Computed values

According to ωB97X-D3(BJ), gas-phase ligand exchange between WO2Cl2 and SiH(CH3)3 to form WH(O)2Cl and SiCl(CH3)3 has an activation entropy ΔS‡ at 298 K and 1 bar for the singlet pathway from isolated reactants of -172.0 J/(mol K) and a zero-point energy of the singlet transition state relative to the separated reactants of 4.3 kJ mol⁻¹.
According to transition-state theory with Eckart tunneling on PBE0-D3(BJ)//ωB97X-D3(BJ), the homogeneous gas-phase protolytic reaction between W(CH3)6 and HCOOH producing W(HCOO)(CH3)5 and CH4 (remark: the same calculation in ωB97M-V missed its lab check on rates) has a log10 of the bimolecular rate constant in cm³/(molecule·s) at 100 °C (high-pressure limit) of -18.8, a log10 of the bimolecular rate constant in cm³/(molecule·s) at 200 °C (high-pressure limit) of -18.3, a log10 of the bimolecular rate constant in cm³/(molecule·s) at 300 °C (high-pressure limit) of -17.9 and a log10 of the bimolecular rate constant in cm³/(molecule·s) at 400 °C (high-pressure limit) of -17.6.